DFT results

Task: estimate the DFT-r2SCAN result for a Ga atom (bonded to 5 O; 3.90 Å from the defect) at an O vacancy holding one H (charge -1; as H on metal; the missing O was bonded to 3 Ga; nearest metals Ga at 1.7 Å, Ga at 1.9 Å, Ga at 2.3 Å, Ga at 3.4 Å and Ga at 3.6 Å) in amorphous Ga₂O₃ (a-Ga₂O₃) (remark: not checked against measurements; a learned potential made the glass; metals trap two of the electrons, and in HSE06 such forms are almost never as stable as charge +1; without the cell's charged background, about 0.2 eV higher per unit of positive charge; with the core hole its sign may differ).
Answer: initial-state Ga 1s binding-energy shift (relative to its element's mean in the defect-free film) 0.00 eV and initial-state Ga 1s binding-energy shift (relative to the same atom without the defect) -0.10 eV

Q: What does DFT-r2SCAN give for a Ga atom (bonded to 4 O; 3.63 Å from the defect) at an O vacancy holding two H (charge 0; as two H on metals; the missing O was bonded to 3 Zn; nearest metals Zn at 1.6 Å, Zn at 2.1 Å, Zn at 2.3 Å, Zn at 3.1 Å and In at 3.7 Å) in amorphous InGaZnO4 (cooled at 270 K/ps) (remark: not checked against measurements; a learned potential made the glass; with the core hole its sign may differ)?
A: The initial-state Ga 1s binding-energy shift (relative to its element's mean in the defect-free film) is -0.09 eV and the initial-state Ga 1s binding-energy shift (relative to the same atom without the defect) is -0.02 eV.

Q: What does DFT-r2SCAN give for a Ga atom (bonded to 4 O; 3.76 Å from the defect) at interstitial H (charge -1; as a hydroxyl; nearest metals Ga at 2.4 Å, Zn at 2.7 Å, Ga at 2.9 Å, In at 3.1 Å and In at 3.2 Å) in amorphous indium gallium zinc oxide with an atomic ratio of In:Ga:Zn = 1:3:2 (remark: not checked against measurements; a learned potential made the glass; metals trap two of the electrons, and in HSE06 such forms are almost never as stable as charge +1; includes a lasting rearrangement of the glass; without the cell's charged background, about 0.2 eV higher per unit of positive charge; with the core hole its sign may differ)?
A: The initial-state Ga 1s binding-energy shift (relative to its element's mean in the defect-free film) is 0.22 eV and the initial-state Ga 1s binding-energy shift (relative to the same atom without the defect) is -0.05 eV.

Q: What does DFT-r2SCAN give for a Ga atom (bonded to 4 O; 3.21 Å from the defect) at an O vacancy holding two H (charge 0; as two H on metals; the missing O was bonded to 1 In and 2 Ga; nearest metals Ga at 2.1 Å, Ga at 2.4 Å, In at 2.5 Å, Ga at 2.9 Å and Ga at 3.3 Å) in amorphous indium gallium zinc oxide with an atomic ratio of In:Ga:Zn = 1:4:1 (remark: not checked against measurements; a learned potential made the glass; with the core hole its sign may differ)?
A: The initial-state Ga 1s binding-energy shift (relative to its element's mean in the defect-free film) is -0.09 eV and the initial-state Ga 1s binding-energy shift (relative to the same atom without the defect) is 0.01 eV.